With r2SCAN, we obtain for a (110) slab of rock salt SrSe (d_slab = 8.8 Å) a VBM depth below vacuum of 4.37 eV.

With r2SCAN, we obtain for a (112̄0) slab of 3R-CuInO₂ (d_slab = 5.0 Å) a VBM depth below vacuum of 4.60 eV.

Calculations on the (11-20) surface of Ge5Si2C (space group P3m1) (9.4 Å film) with LDA yield a VBM depth below vacuum of 4.82 eV.

With PBE+D4, we obtain for a (100) slab of KAgSb₂S₄ (space group C2, no. 5) (d_slab = 10.2 Å) a VBM depth below vacuum of 4.96 eV.

Calculations on the (001) surface of rock-salt PbSe (space group Fm-3m) (12.3 Å film) with WC yield a VBM depth below vacuum of 4.43 eV.

With PBEsol, we obtain for the (110) surface of chalcopyrite AgGaS2 (space group I-42d) (8.2 Å film) a VBM depth below vacuum of 5.99 eV.

Calculations on a (111) slab of cubic PbF₂ (d_slab = 13.6 Å) with optB88-vdW yield a VBM depth below vacuum of 6.84 eV.

With HSE06@PBE, we obtain for the (11-20) surface of GaAlPSb (space group R3m) (4.1 Å film) a VBM depth below vacuum of 5.73 eV.

Calculations on a (010) slab of ordered Cd₀.₇₅Hg₀.₂₅Te (space group Cm, no. 8) (d_slab = 6.9 Å) with LDA yield a VBM depth below vacuum of 5.50 eV.

With PBEsol, we obtain for a (112̄0) slab of SrCuSb (space group P6₃/mmc, no. 194) (d_slab = 8.9 Å) a VBM depth below vacuum of 3.71 eV.

Calculations on a (001) slab of MgTe (space group Fm3̄m, no. 225) (d_slab = 11.9 Å) with PBE+D3 yield a VBM depth below vacuum of 5.03 eV.

With LDA, we obtain for a free-standing 2D crystal of SnBeS₂ (space group Cm, no. 8) (layer number N = 1) (remark: doubtful) a VBM depth below vacuum of 6.12 eV.